DFT results

Within SOGGA, the (001) surface plane of TiTa2Ge6 (C222) (film thickness 20.2 Å) is found to have a density of states within about 0.2 eV of the Fermi level of 0.567 states/eV per atom.
The (11-20) surface plane of Ca4Mg3 (R-3) (film thickness 14.9 Å) was studied in DFT-PBEsol, where its density of states within about 0.2 eV of the Fermi level equals 1.016 states/eV per atom.
The (001) surface plane of La2HfZrPt2 (Ibam) (film thickness 4.7 Å) was studied in DFT-PBEsol, where its density of states within about 0.2 eV of the Fermi level equals 1.296 states/eV per atom.
Mg3ZnIn (C2/m) was studied in DFT-r2SCAN (remark: doubtful), where its density of states within about 0.2 eV of the Fermi level equals 0.316 states/eV per atom.
Within DFT-PBEsol, the (010) surface of Y3Ir (Pnma) (9.2 Å film) is found to have a density of states within about 0.2 eV of the Fermi level of 1.329 states/eV per atom.
Within DFT-HSE06, the (11-20) surface plane of IrCo3Ni2 (P3m1) (film thickness 7.7 Å) is found to have a density of states within about 0.2 eV of the Fermi level of 0.185 states/eV per atom and a spin polarisation near the Fermi level of 8.83 %.
The (010) surface plane of Y6BSe3S2 (C2/m) (film thickness 17.6 Å) was studied in DFT-HSE06, where its density of states within about 0.2 eV of the Fermi level equals 0.333 states/eV per atom.
Within DFT-r2SCAN, the (100) surface of RuCo2CuAl4 (I4/mmm) (9.8 Å film) is found to have a density of states within about 0.2 eV of the Fermi level of 0.352 states/eV per atom, a spin polarisation near the Fermi level of -10.30 % and a largest spin moment on one atom of 1.331 μB.
The (100) surface plane of Ti2VSi2 (P4/mbm) (film thickness 6.4 Å) was studied in DFT (LDA), where its density of states within about 0.2 eV of the Fermi level equals 1.302 states/eV per atom, its largest spin moment on one atom equals 0.001 μB and its spin polarisation near the Fermi level equals -3.23 %.
The (100) surface plane of MnPd4Cu4 (I4/mmm) (film thickness 7.9 Å) was studied in HISS, where its density of states within about 0.2 eV of the Fermi level equals 0.223 states/eV per atom, its spin polarisation near the Fermi level equals -14.76 % and its largest spin moment on one atom equals 4.410 μB.
A slab model of the (110) surface of HfTiNbSn (ca. 12 Å thick, outermost tin exchanged for indium) was studied in DFT-PBEsol, where its density of states within about 0.2 eV of the Fermi level equals 1.068 states/eV per atom.
Within optB88-vdW, MgIn2Ga (I-4m2) is found to have a density of states within about 0.2 eV of the Fermi level of 0.378 states/eV per atom and a mean Fermi velocity of 12.58 10⁵ m/s.
A slab model of the (11-20) surface of Sc2SiS (thickness ≈ 7 Å, indexed as {110} in the underlying cubic cell) was studied in DFT-HSE06, where its density of states within about 0.2 eV of the Fermi level equals 0.321 states/eV per atom.
The (10-11) surface plane of Ti2Cr2C3 (R-3m) (film thickness 5.1 Å) was studied in DFT-r2SCAN, where its density of states within about 0.2 eV of the Fermi level equals 0.562 states/eV per atom, its spin polarisation near the Fermi level equals -17.42 % and its largest spin moment on one atom equals 1.715 μB.
Within DFT-HSE06, the (100) surface plane of MoIr8 (I4/mmm) (film thickness 8.1 Å) is found to have a density of states within about 0.2 eV of the Fermi level of 0.712 states/eV per atom.
Within SG4, the (10-10) surface plane of Mg3Y3IrPt2 (P-62m) (film thickness 12.6 Å) is found to have a density of states within about 0.2 eV of the Fermi level of 0.662 states/eV per atom.
The (110) surface plane of C54 TiSi2 (Fddd) (film thickness 8.2 Å) was studied in DFT (LDA), where its density of states within about 0.2 eV of the Fermi level equals 0.603 states/eV per atom.
Within r2SCAN+rVV10, La2PtAl (R3m) is found to have a density of states within about 0.2 eV of the Fermi level of 0.794 states/eV per atom and a mean Fermi velocity of 3.491 10⁵ m/s.
The (100) surface plane of BaAg2GaGe (P4/nmm) (film thickness 9.1 Å) was studied in HSEsol, where its density of states within about 0.2 eV of the Fermi level equals 0.496 states/eV per atom.
Within r2SCAN+SOC, the (101) surface of TaRu3Ge2 (P4/mmm) (11.4 Å film) is found to have a density of states within about 0.2 eV of the Fermi level of 0.468 states/eV per atom.
The (10-10) surface of Sr6ZnBi2 (P-62m) (15.3 Å film) was studied in BEEF-vdW, where its density of states within about 0.2 eV of the Fermi level equals 0.608 states/eV per atom.
Within HISS, the (100) surface plane of SrAg3Ga (I4mm) (film thickness 7.0 Å) is found to have a density of states within about 0.2 eV of the Fermi level of 0.445 states/eV per atom.
Within DFT-r2SCAN, the (110) surface plane of V4Mo4Cr (I4/mmm) (film thickness 12.8 Å) is found to have a density of states within about 0.2 eV of the Fermi level of 0.728 states/eV per atom.
HfTiFeIr (F-43m) was studied in DFT-r2SCAN, where its density of states within about 0.2 eV of the Fermi level equals 0.417 states/eV per atom, its mean Fermi velocity equals 4.066 10⁵ m/s, its spin polarisation near the Fermi level equals 51.04 % and its largest spin moment on one atom equals 1.835 μB.
Within r2SCAN+rVV10, the (11-20) surface plane of LaZnSi (P63/mmc) (film thickness 8.3 Å) is found to have a density of states within about 0.2 eV of the Fermi level of 0.620 states/eV per atom.
Within DFT-PBEsol, a slab model of the (0001) surface of Cu2Sn3 (ca. 13 Å thick, outermost tin exchanged for aluminum) (remark: doubtful) is found to have a density of states within about 0.2 eV of the Fermi level of 0.520 states/eV per atom.
Within DFT-HSE06, a (100) film of La2ScGe2 (about 8 Å thick (on the ordered crystal's own axes), with Y for the outermost La) is found to have a density of states within about 0.2 eV of the Fermi level of 0.913 states/eV per atom.
Within DFT-HSE06, the (010) surface plane of Cu6Zn5Al (Cmmm) (film thickness 6.3 Å) (remark: doubtful) is found to have a density of states within about 0.2 eV of the Fermi level of 0.435 states/eV per atom.
Within DFT-HSE06, the (100) surface plane of SrAg2GaS4 (I-42m) (film thickness 13.5 Å) (remark: doubtful: the cells may differ in a second way, such as a distortion that only some of them made, so their differences needn't come from the stated change) is found to have a density of states within about 0.2 eV of the Fermi level of 0.322 states/eV per atom.
Within r2SCAN+rVV10, CaNi2SiAs (I4mm) is found to have a density of states within about 0.2 eV of the Fermi level of 0.604 states/eV per atom.
The (110) surface plane of ThNiSi (I41md) (film thickness 10.0 Å) was studied in r2SCAN+rVV10, where its density of states within about 0.2 eV of the Fermi level equals 0.873 states/eV per atom.
Within DFT-r2SCAN, the (100) surface plane of CaIrSn3 (I4mm) (film thickness 7.1 Å) (remark: doubtful: the cells may differ in a second way, such as a distortion that only some of them made, so their differences needn't come from the stated change) is found to have a density of states within about 0.2 eV of the Fermi level of 0.506 states/eV per atom.